Calculated properties

At the DD-PBE0 on r2SCAN geometries level, an excess W atom dissolved in P-doped SiO2 glass with P:Si of 1:8 (for q = 0, averaged over cells with only the lowest-energy site of each counted) (remark: not checked against measurements; the glass is a bond-switching model) shows a formation energy with μ_W set to the energy of an isolated W atom of -3.35 eV.
According to r2SCAN meta-GGA, Mn_Nb in niobium disilicide [#180] (Δμi ≤ 0 and vacancy E_f ≥ 0 as the only bounds on the rich limits, no limits from other compounds) (remark: not checked against measurements) has a heat of solution of bulk manganese at the Nb-rich limit of 1.74 eV and a heat of solution of bulk manganese at the Si-rich limit of 0.14 eV.
At the DD-PBE0 on r2SCAN geometries level, an extra Co atom in amorphous HfAl2O5 (charge +1, Fermi level at mid-gap, mean over cells' lowest sites) (remark: not checked against measurements; a learned potential made the glass) shows a formation energy with μ_Co set to the energy of an isolated Co atom of -3.02 eV.
According to PBEsol on rescaled r2SCAN geometries, P trapped at a vacancy of Mo in Mo3Al [Pm-3n] (P next to 11 Mo and 1 Al, one Al atom moved from its own site to a site of Mo, including the vacancy's formation, P taken from P2 gas, removed Mo referred to the pure element) (remark: not checked against measurements) has a heat of solution without zero-point correction of -0.49 eV and an energy of dissolution (r2SCAN ZPVE included) of -0.48 eV.